{"formula": "Fm-3m Pt(110) on Cmc21 Ge2ON2(110)", "xc": "r2SCAN+rVV10", "shortest interatomic distance across the interface [Å]": 1.99, "interface dipole [eV]": -0.180}
{"formula": "amorphous Sr0.8Hf0.2O1.2 on 4H-SiC", "xc": "dielectric-dependent PBE0", "remark": "a learned potential made the glass", "computed dielectric film band gap (Eg) [eV]": 4.82}
{"formula": "NbC(001) with an Ag(111) overlayer", "xc": "r2SCAN+rVV10", "interface separation energy [J/m^2]": 1.62, "adhesion work (no more than twice the surface energy of the metal) [J/m^2]": 1.62, "contact angle [deg]": 72.2, "interface spacing [Å]": 2.62}
{"formula": "R-3m RbHoSe2(10-14)/F-43m InP(110) interface", "xc": "r2SCAN+rVV10", "work of separation per unit area [J/m^2]": 0.649, "shortest interatomic distance across the interface [Å]": 2.72, "interface dipole [eV]": -1.17}
{"formula": "P4/nmm CuMnAs(001)/Im-3m W(110) interface", "xc": "r2SCAN+rVV10", "work of separation per unit area [J/m^2]": 4.70, "shortest interatomic distance across the interface [Å]": 2.55, "ΔΦ (CuMnAs relative to W) [eV]": -0.237}
{"formula": "Cmcm TiSi2(010) on P-4m2 AlGaAs2(001) [zincblende (100)]", "xc": "r2SCAN+rVV10 with HSE06 band edges", "remark": "this method failed a lab check: a barrier's change between two metals on one substrate", "n-type barrier height [eV]": 0.930, "p-type barrier height [eV]": 0.819}
{"formula": "P4/nmm BaZrN2(001)/Pnnm CaCl2(010) interface", "xc": "r2SCAN+rVV10", "work of separation per unit area [J/m^2]": 0.293, "shortest interatomic distance across the interface [Å]": 3.21, "interface dipole [eV]": -0.835}
{"formula": "Im-3m Mo(110) on a Fm-3m BaO(100) substrate", "xc": "r2SCAN+rVV10 with HSE06 band edges", "remark": "this method failed a lab check: a barrier's change between two metals on one substrate", "n-type barrier height [eV]": 0.192, "p-type barrier height [eV]": 3.03}